formula & symmetry & case & method & work function [eV] \\
\hline
NbS$_2$ & - & neutral niobium vacancy in a sheet, 36-site supercell & WC & 6.1 \\
HfTi$_2$N$_3$ & #71 & (001) surface, slab thickness = 18.5 Å & DFT-PBE & 3.2 \\
SnS$_2$ & - & chlorine on the sulfur site in a sheet, 1 out of 24 & DFT-PBE & 5.3 \\
TaZrCu & #107 & (100) surface, slab thickness = 5.8 Å & r2SCAN+SOC & 4.1 \\